First-principles data

Q: What does PET-OMAD-S (machine-learned potential) give for Sn₂Cd₂Se₃Te in Pmmm (+2.25% isotropic strain within the (001) plane)?
A: The energy relative to the unstrained cell is 7.116 meV/atom and the mean in-plane stress, positive in tension is 1.980 GPa.